Calculated properties

At the GGA-PBEsol level, interstitial Ni in wurtzite AlN [P63mc] (charge +2, 2 unpaired electrons) shows a distance from Ni to N (the 3 nearest N) of 2.04 Å, a stretching force constant between Ni and N (the 3 nearest N) of 5.6 eV/Å², a distance from Ni to Al (the 3 nearest Al) of 2.22 Å, a stretching force constant between Ni and Al (the 3 nearest Al) of 9.8 eV/Å², a distance from Ni to N (the 4th to 6th nearest N) of 2.27 Å and a stretching force constant between Ni and N (the 4th to 6th nearest N) of 0.2 eV/Å².